Simulation summary

formula & system & theory & remark & result \\
\hline
Σ13 (320)[001] symmetric tilt grain boundary in β-Sn & - & RPBE & not checked against measurements; may depend on the cell's size & work of separation into two free surfaces 0.48 J/m^2 \\
the Σ9 (111)/(-1-15)[1-10] asymmetric tilt grain boundary in fcc Al & - & RPBE & not checked against measurements & work of separation into two free surfaces 1.25 J/m^2 \\
(31-42) twin boundary in TaN of WC structure type & - & r²SCAN & not checked against measurements; a lower structure may exist; may not be converged; the cut leaves faces that lie above the crystal's plain ones & work of separation into two free surfaces 3.81 J/m^2 \\
MnP-type NiSi(010) / 3.5 N atoms nm⁻² / MnP-type NiSi(010) & from bottom to top, no twist between close-packed directions & r²SCAN & this method missed its lab check; an idealized interface; the parted faces rebuild & smallest work of separation among the possible fracture planes 2.70 J/m^2 \\
fcc iridium (111) junction containing 3.5 chlorine atoms per square nanometre at the interface & listed from the bottom up, close-packed rows parallel, the two leads twinned & RPBE & the same calculation in r2SCAN missed its lab check; an idealized interface & smallest work of separation among the possible fracture planes 1.98 J/m^2 \\
Σ51 (551)[1-10] symmetric tilt grain boundary in CsCl-type RhAl & - & r²SCAN & not checked against measurements & work of separation into two free surfaces 2.89 J/m^2 \\
Σ39 (752)[-111] symmetric tilt grain boundary in bcc W & - & r²SCAN & not checked against measurements & work of separation into two free surfaces 4.85 J/m^2 \\
CsCl-type IrAl(110) / 7.9 C atoms nm⁻² / CsCl-type IrAl(110) & from bottom to top, no twist between close-packed directions & RPBE & the same calculation in r2SCAN missed its lab check; an idealized interface; the parted faces rebuild; a lower structure may exist & smallest work of separation among the possible fracture planes 2.31 J/m^2 \\
Σ43 (335)[1-10] symmetric tilt grain boundary in rock-salt HfN & - & r²SCAN & not checked against measurements & work of separation into two free surfaces 2.88 J/m^2 \\
the Σ85 (920)[001] symmetric tilt grain boundary in fcc Rh & - & PBEsol & not checked against measurements & work of separation into two free surfaces 4.18 J/m^2 \\
[1-10] symmetric tilt grain boundary Σ19(116) in bcc molybdenum & - & RPBE & not checked against measurements & work of separation into two free surfaces 4.00 J/m^2 \\
the Σ35 (513)[11-2] symmetric tilt grain boundary in CsCl-type NiAl & - & PBEsol & not checked against measurements; the cut leaves faces that lie above the crystal's plain ones & work of separation into two free surfaces 3.36 J/m^2 \\
Σ13 [001] STGB on the (320) plane in BCC Ta & - & PBEsol & not checked against measurements & work of separation into two free surfaces 4.23 J/m^2 \\
interlayer of fluorine (8.2 atoms/nm²) sandwiched between the Al-terminated and Al2-terminated (110) surfaces of θ-phase CuAl2 & from bottom to top, no twist between close-packed directions & RPBE & the same calculation in r2SCAN missed its lab check; an idealized interface & smallest work of separation among the possible fracture planes 0.23 J/m^2 \\
pair of C49-ZrSi2(001) leads joined through 7.3 × 10¹⁴ atoms cm⁻² of chlorine & from bottom to top, no twist between close-packed directions & PBEsol & the same calculation in r2SCAN missed its lab check; an idealized interface; the parted faces rebuild; a lower structure may exist & smallest work of separation among the possible fracture planes 0.46 J/m^2 \\
the (121) twin boundary in monoclinic HfO2 & - & HSE06 & not checked against measurements & work of separation into two free surfaces 1.88 J/m^2 \\